Calculated properties

We ran DFT (PBEsol) on Br on the S site (3-fold site) in Mo₆SnS₈ Chevrel phase (sublattice concentration 1/16) (remark: doubtful) and found that its DOS within ~0.4 eV of E_F is 0.411 states/eV per atom.

When a neutral vacancy on the P sublattice (site 1 of 5) in GaB₄P₅ (Cm, #8) (30-atom supercell, referenced to the pure elements) is calculated with MACE-MPA-0 (machine-learned potential), the defect formation enthalpy ΔH_f is 3.06 eV.

When the (11-20) surface of Li5Cl3Br2 (R-3m) (5.4 Å film) is calculated with DFT (PBE), the VBM depth below vacuum is 6.14 eV.

When the (110) facet of β-Y₂Si₂O₇ (C2/m, #12) (5.4 Å slab) is calculated with DFT (PBEsol), the avg. NN distance r_NN is 1.734 angstrom, the film thickness (nucleus to nucleus) is 4.143 angstrom and the minimum distance between any two atoms is 1.622 angstrom.

When a neutral Cd antisite on the Ca site in CaCdSi₂O₆ (C2/c, #15) (40-atom supercell, referenced to the pure elements) is calculated with SevenNet-0+D3(BJ) (machine-learned potential), the defect formation enthalpy ΔH_f is 4.64 eV.

When Ga₄PN₃ (P-43m, #215) is calculated with CHGNet 0.3.0 (machine-learned potential), the cell volume per atom is 14.3 Å^3/atom.

When the (111) facet of L12 PtNi₃ (6.2 Å slab) is calculated with DFT (PBEsol), the magnetic moment is 0.62 μB/atom.

We ran DFT (PBEsol) on a neutral La vacancy in rock-salt LaAs (Fm-3m) (54-atom cell, As-rich) and found that its defect formation enthalpy ΔH_f is 3.80 eV.

When the (11-20) surface of Pb2SSe (P3m1) (6.3 Å film) is calculated with optB88-vdW (remark: doubtful: it includes the strain energy of another functional's geometry), the surface energy per unit area is 0.65 J m-2.

We ran DFT (PBE) on the (001) facet of SnGe₅ (C2/m, #12) (d_slab = 10.7 Å, hydrogen termination) and found that its VBM depth below vacuum is 4.59 eV.

When a neutral vacancy on the S sublattice (site 4 of 7) in Mo₃VS₇Se (Cm, #8) (supercell of 24 atoms) is calculated with r²SCAN+rVV10, the DOS within ~0.4 eV of E_F is 0.310 states/eV per atom.

We ran HSE06@PBE on the (001) facet of ZnWO₄ (P2/c, #13) (10.0 Å slab) and found that its electron affinity (EA) is 3.91 eV.

We ran SCAN on a sheet of SnGeSe2 (P21/m) (2 layers) and found that its VBM depth below vacuum is 4.86 eV.

We ran DFT (PBEsol) on the (110) facet of Pt (Fm-3m, #225) (7.0 Å slab) and found that its DOS within ~0.2 eV of E_F is 1.929 states/eV per atom.

When the (110) facet of chalcopyrite CuGaTe₂ (I-42d, #122) (6.4 Å slab) is calculated with r2SCAN meta-GGA, the VBM depth below vacuum is 5.12 eV.

We ran revPBE on I on the Se site (next to 3 Bi) in a sheet of Bi₃SbSe₃Te₃ (sublattice concentration 1/6) and found that its work function is 4.23 eV.

We ran vdW-DF2 on SnGeBi4Te8 (Cm) (remark: doubtful: it includes the strain energy of another functional's geometry) and found that its enthalpy of formation is -0.10 eV/atom.

When Ge substituting for Si in FeSi-type RuSi (P213) (1 in 16) is calculated with r2SCAN meta-GGA, the substitution energy E_sub is 0.86 eV.

We ran DFT (PBEsol) on the (001) surface of Cs2O (Pnnm) (10.5 Å film) and found that its surface energy per unit area is 0.28 J m-2.

We ran DFT (PBE) on NaCl-type HfC and found that its DOS within ~0.4 eV of E_F is 0.144 states/eV per atom.

We ran r2SCAN meta-GGA on Mn on the Ir site (next to 4 Co and 8 Ir) in CoIr (P4/nmm, #129) (25% Mn-doped) and found that its DOS within ~0.4 eV of E_F is 0.914 states/eV per atom, its spin polarisation of the electronic states near the Fermi level is -43.20 %, its net spin magnetization integrated over the cell is 11.55 μB and its maximum spin magnetic moment on a single atom is 3.598 μB.

When the (11-20) surface of Ge3Si (P3m1) (9.9 Å film, hydrogen-capped) is calculated with DFT-LDA, the electron affinity (EA) is 3.10 eV.

We ran r²SCAN+D3(BJ) on the (110) facet of SnSSe (Imma, #74) (10.6 Å slab) and found that its VBM depth below vacuum is 6.05 eV.

We ran HSEsol on In substituting for Mo (next to 6 Te) in WMoS2Te2 (P3m1) (16.7% In) (remark: doubtful: the k-mesh, or the interpolation on it, may be too coarse) and found that its net spin magnetization integrated over the cell is 2.999 μB and its maximum spin magnetic moment on a single atom is 0.951 μB.